compound & space group & system & method & remark & result \\
\hline
gaseous IrCp(CO)(CNMe)⁻ & - & doublet, anion of: carbonyl(cyclopentadienyl)(methyl isocyanide)iridium & ωB97X-D3(BJ) & the ion is at best metastable & smallest iridium–carbon internuclear separation (central atom to ligand) 1.797 Å; longest centre–ligand distance r$_{max}$(Ir–C) 2.390 Å; C–Ir–C angle 91 °; lowest value of ∠C–Ir–Cp 126 °; maximum C–Ir–Cp angle 143 ° \\
I_S in free-standing monolayer 1T-HfS$_{2}$ & - & - & rev-vdW-DF2 & a shallow level, mostly set by the cell's size; depends on the cell's size; such values missed their lab check & (0/+1) CTL above the VBM 0.99 eV; donor ionization energy (0/+1) 0.24 eV; vacuum-referenced (+1/0) charge transition level -5.53 eV \\
rhombohedral LiNbO$_{3}$ & R3c & Si substituting for O & r2SCAN with HSE06 band edges & the host's gap is unsure & (+2/+4) CTL above the VBM 4.12 eV; (+2/+4) CTL below the CBM 0.91 eV \\
SiO$_{2}$(101) (α-cristobalite, single SiOH: 4.9 nm⁻²) & - & surface O atom (bonded to H, and to C of the adsorbate; accepting an H bond from O, donating an H bond to O; 0.8 Å above the adsorbate-free surface's top heavy atom) beside reacted C2F4 (turned into C2HF4O (with OH from the slab, on Si)), surface coverage 0.61 nm⁻² & HSE06 ΔSCF on r2SCAN+rVV10 geometries & its lab check passed, but had no case like this; other products may be lower & E$_{B}$(O 1s) (adsorbate-free surface E$_{vac}$ = 0, calibrated to one experimental line) 539.38 eV; oxygen 1s core-electron binding energy shift (ΔCEBE) from the same level in the substrate 1.43 eV \\
fluorinated anatase TiO2(001), with 4.7 terminal F per nm² & - & surface F atom (bonded to Ti; level with the surface's top heavy atom; one of 6 alike) & r2SCAN ΔSCF on r2SCAN+rVV10 geometries & its lab check passed, but had no case like this; the real surface's full reconstruction is left out & vacuum-referenced F 1s core-level binding energy calibrated against one experimental peak 690.61 eV \\
gaseous Ta(NMe2)2⁻ & - & triplet, anion of: bis(dimethylamido)tantalum & r2SCAN-D4//ωB97X-D3(BJ) & the singlet is spin-contaminated, so the true gap is probably about twice this & E$_{el}$(S = 0) − E$_{el}$(S = 1) -0.01 eV \\
reaction Co(EtCp)2(g) → Co(s) + 5/3 cyclo[C(CHCH3)CHCHCHCH](g) + 7/6 C2H4(g) & - & - & ωB97M(2) with measured sublimation enthalpies & the same calculation in ωB97M-V missed its lab check & heat of reaction at 298 K (ΔH) 3.35 eV \\
H atom transfer from adsorbed CH$_{3}$CH(CH$_{3}$)NH$_{2}$ to the Si-terminated CoSi$_{2}$(111) surface, leaving CH$_{3}$CH(CH$_{3}$)NH* & - & - & rev-vdW-DF2 & not checked against measurements & surface reaction energy ΔE, each adsorbate in its own cell -0.30 eV \\
Ru(cyclo[CH2CHCHCHCHCH])(PhEt) adsorbed on Ru(0001) & - & PhEt: ethylbenzene & optB88-vdW//rev-vdW-DF2 & the same calculation in rev-vdW-DF2 missed its lab check & energy of formation from Ru(s), CH$_{4}$(g) and H$_{2}$(g) 11.56 eV \\
amorphous InGaZnO4 of low density (4.75 g/cm³) & - & O atom (bonded to 3 In; 3.29 Å from the defect) at an O vacancy (charge 0; the missing O was bonded to 2 In, 1 Ga and 1 Zn; nearest metals Ga at 2.0 Å, Zn at 2.5 Å, In at 2.6 Å, In at 2.9 Å and Zn at 3.3 Å) & HSE06 on r2SCAN geometries & such values missed their lab check; a learned potential made the glass & ¹⁷O quadrupolar coupling constant C_Q 5.88 MHz \\
gas-phase DEA channel MgH(CH=CH2) + e⁻ → MgH⁻ + C$_{2}$H$_{3}$ & - & - & r2SCAN-D4//ωB97X-D3(BJ) & not checked against measurements & thermochemical threshold E$_{th}$(0 K) 2.05 eV \\
(Sc, Nb):HfO$_{2}$, antipolar orthorhombic Pbca, Sc/(all cations) = 6.25%, Nb/(all cations) = 6.25% & - & no applied stress, one SQS realization with cell contents Hf$_{28}$Sc$_{2}$Nb$_{2}$O$_{64}$ & r2SCAN+rVV10 & not checked against measurements & minimum pseudocubic lattice parameter 4.979 Å; pseudocubic lattice parameter b$_{pc}$, with a$_{pc}$ ≤ b$_{pc}$ ≤ c$_{pc}$ 5.039 Å; maximum pseudocubic lattice parameter 5.209 Å \\
wurtzite GaN(0001) film sandwiched between C-terminated TiC(111) electrodes under short-circuit conditions & - & 8 cation planes thick, rock-salt TiC strained to fit the film, single domain, planes counted from the interface that the polarization points away from & r2SCAN+rVV10 & not checked against measurements; an interface reacted & mean Bader charge per cation in cation plane 7 1.26 e; mean Bader charge per cation in cation plane 8 0.58 e \\
the gas-phase reaction Si2H6 + NH3 → SiH2(SiH3)(NH2) + H2 & - & - & ωB97M-V//PBE0-D3(BJ) & - & enthalpy change of the reaction at 298 K -26.2 kJ/mol; reaction free energy at 298 K and 1 bar -25 kJ/mol; reaction free energy at 500 K and 1 bar -24 kJ/mol; reaction free energy at 700 K and 1 bar -25 kJ/mol \\
[Zr(C$_{6}$H$_{5}$O$_{7}$)(OH)(H$_{2}$O)$_{4}$]⁰(aq) & - & square antiprismatic, singlet, ligand bound by 1 alcohol O and 2 carboxyl O, protonated at carboxyl O; ligand, in any protonation state: citrate & B3LYP-D4/C-PCM with 12 explicit outer waters & - & mean bond length from Zr to the ligand's alcohol O 2.092 Å; average distance from zirconium to the coordinated carboxyl oxygen 2.224 Å; d$_{avg}$(Zr–OH) 2.055 Å; average Zr–O distance to the coordinated water molecules 2.323 Å; n$_{HB}$ donated to outer-shell waters 8; number of H-bonds accepted from outer-shell waters 7 \\
gas-phase ion-pair formation e⁻ + PMe2(NHMe) → PMe2⁻ + NHMe⁺ (rearranged) + e⁻ & - & - & PBE0-D3(BJ)//ωB97X-D3(BJ) & not checked against measurements & thermochemical threshold E$_{th}$(0 K) 8.68 eV \\
reaction N(CH$_{3}$)$_{2}$* + N$_{2}$H$_{4}$* → HN(CH$_{3}$)$_{2}$* + NH$_{2}$NH* on the Hf/N-terminated HfN(100) surface & - & - & rev-vdW-DF2 & not checked against measurements; the program warned about an electronic state & surface reaction energy ΔE, each adsorbate in its own cell -0.27 eV \\
P42/nmc HfO$_{2}$ containing 1.56% uncompensated V_O per O site & - & Hf$_{32}$O$_{63}$ cell, energetically most favorable orientation of this phase when held to the polar phase's (111) plane at 0% equibiaxial strain & r2SCAN+rVV10 & not checked against measurements & minimum pseudocubic lattice parameter 5.040 Å; pseudocubic lattice parameter b$_{pc}$, with a$_{pc}$ ≤ b$_{pc}$ ≤ c$_{pc}$ 5.042 Å; maximum pseudocubic lattice parameter 5.178 Å \\
a-In–Ga–Zn–O with cation ratio In:Ga:Zn = 1:3:6 & - & O atom (bonded to 1 Ga and 2 Zn; 3.12 Å from the defect) at an O vacancy (charge 0; the missing O was bonded to 2 Ga and 2 Zn; nearest metals Ga at 1.4 Å, Ga at 1.6 Å, Zn at 2.1 Å, Zn at 2.5 Å and Zn at 3.3 Å) & r²SCAN & such values missed their lab check; a learned potential made the glass & ¹⁷O quadrupolar coupling constant C_Q 5.53 MHz; electric field gradient asymmetry parameter 0.47 \\
CInNb$_{2}$ MAX phase & - & geometry optimized at the r²SCAN level & r2SCAN + SOC + Boltzmann transport with a constant mean free path & not checked against measurements & three-axis average of the transverse orbital MR at a field-mean free path product of 100 T nm 1.5 %; three-axis average of the transverse orbital MR at a field-mean free path product of 1000 T nm 45 %; longitudinal orbital MR ratio [ρ(B) − ρ(0)]/ρ(0) at Bℓ = 100 T nm, three-axis mean 0.40 %; longitudinal orbital MR ratio [ρ(B) − ρ(0)]/ρ(0) at Bℓ = 1000 T nm, three-axis mean 11 % \\
Si(100)-p(2×2) (clean, buckled dimers) & - & surface Si atom (bonded to 3 Si, and to Nb of the adsorbate; 0.3 Å below the adsorbate-free surface's top heavy atom; one of 2 alike) beside reacted NbCl5 (split into Cl2Nb (on Si) and 3 × Cl (on Si)), surface coverage 0.85 nm⁻² & r2SCAN ΔSCF on r2SCAN+rVV10 geometries & its lab check passed, but had no case like this; other products may be lower & E$_{B}$(Si 2p3/2) (adsorbate-free surface E$_{vac}$ = 0, calibrated to one experimental line) 103.86 eV; silicon 2p3/2 core-electron binding energy shift (ΔCEBE) from the same level in the substrate -0.38 eV; initial-state component of the Si 2p3/2 binding energy shift with respect to the substrate line -0.29 eV; final-state (screening) contribution to the Si 2p3/2 binding energy shift from the substrate line -0.09 eV \\
Mo & Im-3m & B interstitial defect & RPBE + defect scattering theory & - & residual resistivity increase per at.% of defects, dilute limit 4.99 μΩ cm per at.% \\
gaseous Fe(CO)(NO)⁺ & - & triplet, cation of: carbonyl(nitrosyl)iron & ωB97X-D3(BJ) & a ground state's spin is unsure & ZPVE 0.380 eV; lowest vibrational frequency in the harmonic approximation 52 1/cm; maximum harmonic wavenumber ν̃_max 2334 1/cm \\
gaseous IrF6 & - & - & PBE0-D3(BJ) & - & total dipole moment 0.00 D; energy of the highest occupied molecular orbital -11.24 eV; calculated HOMO–LUMO gap 4.10 eV; E$_{ZPE}$ 39.3 kJ/mol; absolute entropy at 298 K (standard state) 355 J/(mol K); harmonic vibrational frequency of the most intense IR band 734 1/cm \\